DFT results

[HSE06] CoFe₅ in Amm2, no. 38, +1.6% uniaxial strain along [100]: total magnetic moment per atom = 2.63 Bohr magnetons per atom
[LAK] TiIn₂AlO₆ in R3, no. 146, +2% biaxial strain in the (0001) plane, other dimensions held: total magnetic moment per atom = 0.09 Bohr magnetons per atom